Computed values

Task: estimate the rVV10 result for substitutional Bi on the Sb site (Bi_Sb) (next to 6 Te) in Sb₄S₃SeTe₂ [No. 8] (substitution level 1/12).
Answer: a 7.185 Å, unit cell dimension b 4.145 Å, cell parameter along the c axis 19.30 Å, average bond length at the dopant site (6 nearest neighbors) 3.162 Å and relative change in volume per atom 0.516 %

Task: estimate the r²SCAN result for Ti₇Co₃ [No. 186].
Answer: a 8.195 Å and cell parameter along the c axis 5.219 Å